BiSnAg (No. 216) by SevenNet-0 (machine-learned potential) => atomic volume 28.3 A^3/atom
C2H6Br5SeTa (No. 36), external pressure of 1 GPa by vdW-DF-cx => atomic volume 17.8 A^3/atom